Computed values

| crystal | symmetry | method | shear modulus [GPa] | Young's modulus [GPa] |
|---|---|---|---|---|
| In3BrCl3 | Pm-3m | r2SCAN+rVV10 | 5 | 15 |
| MgIrIn | P4_2/mmc | DFT-r2SCAN | 58 | 148 |
| Cu3ZnRe6AsTe3S7 | R3c | DFT-r2SCAN | 21 | 55 |
| Sr2CeS4 | Pbam | r2SCAN+rVV10 | 26 | 68 |
| Mn3CoB4 | Pm | DFT-r2SCAN | 176 | 430 |
| Nb2V3Si | P6_3/mmc | DFT-r2SCAN | 78 | 207 |
| BNH | Cmcm | r2SCAN+rVV10 | 28 | 70 |
| AgGaTeS | Pna2_1 | DFT-r2SCAN | 19 | 51 |